Calculated properties

With r²SCAN, we obtain for the Pd-Cu-Zn compound Pd5CuZn6 (Cmmm, #65) a resistivity–mean free path product along the worst axis of 14.7 ×10⁻¹⁶ Ω m².
Calculations on Cr2Ni9Ge (P4/mmm) with r²SCAN yield a resistivity–mean free path product along the worst axis of 17.4 ×10⁻¹⁶ Ω m² and a transport spin polarisation of 33 %.
Calculations on the Ti-Nb-Pd compound Ti5NbPd4 (P4/mmm, #123) with r²SCAN yield a resistivity–mean free path product along the worst axis of 26.6 ×10⁻¹⁶ Ω m².
Calculations on Y3Ni (Pnma) with r²SCAN yield a resistivity–mean free path product along the worst axis of 41.0 ×10⁻¹⁶ Ω m² and a transport spin polarisation of -12 %.